DFT results

SnSTe, 2D slab
functional: HSE06 hybrid DFT
remark: doubtful: this k-mesh is coarse for a metal
work function Φ: 5.70 eV